First-principles data

With PBEsol with the coupling to phonons, we obtain for Ac3Ir (space group C2/m) a linear specific heat coefficient of 18.10 mJ/(mol K²).

Calculations on BaAcNi3As3O (space group P4/nmm) with r²SCAN yield a net magnetic moment μ of 0.00 μ_B/atom.

Calculations on Zr2Be2SiB (space group Cmmm) (no spin) with r²SCAN yield a V/N of 13.2 Å³/atom.

Calculations on LiAl3 (space group I4/mmm) with r²SCAN yield a hyperbolic window width ΔE of 0.00 eV, a C* value in CIELAB colour space of 3, a CIE 1976 lightness (L*) of 91, a red–green coordinate a* of -2, a colour coordinate b* of -3 and a minimum ħω_p over polarizations of 8.34 eV.